DFT results

pristine TiN(100), reaction Mo(PhEt)2 → C16H19Mo* + H* (by C-H scission, on the surface's metal atoms; Mo(PhEt)2 = bis(ethylbenzene)molybdenum) at a full inhibitor layer of acetylacetone (enol) (bound by Hacac → C5H7O2* + ½ H2; 3.4 per nm²), less one molecule per cell,, 10 Pa gas pressure, 1.78 nm² cell
functional: transition-state theory on r2SCAN+rVV10
remark: not checked against measurements; a product has no bond to the surface, and might desorb; its electronic state is in doubt; with estimated vibrations
decadic logarithm of the reverse reaction rate constant, k in s⁻¹, at 250 °C: 7.6

pristine W(110), reaction Hf(MeCp)2Me(OMe) → C14H19HfO* + H* (by C-H scission; Hf(MeCp)2Me(OMe) = methoxo(methyl)bis(methylcyclopentadienyl)hafnium) at a full inhibitor layer of ethanol (bound by EtOH → C2H5O* + ½ H2; 6.7 per nm²), 10 Pa gas pressure, 1.48 nm² cell
functional: transition-state theory on optB88-vdW//r2SCAN+rVV10
remark: not checked against measurements; a product has no bond to the surface, and might desorb; an unconfirmed saddle; its electronic state is in doubt; the inhibitors move aside, over an unknown barrier; with estimated vibrations
decadic logarithm of the reverse reaction rate constant, k in s⁻¹, at 250 °C: -1.1

pristine Ru(0001), reaction [C4H7O]* + MoCl5 → Cl* + [C4H7O]MoCl4* at a full inhibitor layer of butanal (bound by butanal → C4H7O* + ½ H2; 3.8 per nm²), 10 Pa gas pressure, 1.57 nm² cell
functional: transition-state theory on rev-vdW-DF2//r2SCAN+rVV10
remark: not checked against measurements; from a constrained structure, not a true saddle; the rate leaves out the wait in a deeper state, so may be far too fast; the top may be a constrained point on the way into the layer; with estimated vibrations
decadic logarithm of the reverse reaction rate constant, k in s⁻¹, at 400 °C: -0.6
log10 of the reactive sticking probability at 400 °C: -0.1

amorphous HfO2 surface with an OH density of 6.7 nm⁻², reaction O-H* + RuO4 → O-RuO3(OH)*, 10 Pa gas pressure, 1.19 nm² cell
functional: transition-state theory on optB88-vdW//r2SCAN+rVV10
remark: r2SCAN+rVV10 missed its lab check on sticking probabilities; one patch of a glass that a learned potential made
decadic logarithm of the reverse reaction rate constant, k in s⁻¹, at 250 °C: 9.6

pristine Cu(111), reaction C6H13S* → C6H13* + S* at a full inhibitor layer of hexanethiol (bound by HexSH → C6H13S* + ½ H2; 6.1 per nm²), surface cell area 1.48 nm²
functional: transition-state theory on rev-vdW-DF2//r2SCAN+rVV10
remark: r2SCAN+rVV10 missed its lab check on layers' densities and losses; the products may lie far above their lowest places
decadic logarithm of the reverse reaction rate constant, k in s⁻¹, at 250 °C: 12.2

amorphous Al2O3 surface with an OH density of 7.2 nm⁻², reaction O-H* + HfCl4 → O-HfCl3* + HCl, 10 Pa gas pressure, 1.11 nm² cell
functional: transition-state theory on rev-vdW-DF2//r2SCAN+rVV10
remark: this method missed its lab check on sticking probabilities; one patch of a glass that a learned potential made; other bonds change too; the saddle may be that of another motion; the slab has a lower form
decadic logarithm of the reverse reaction rate constant, k in s⁻¹, at 250 °C: 12.6
log10 of the reactive sticking probability at 250 °C: 0.0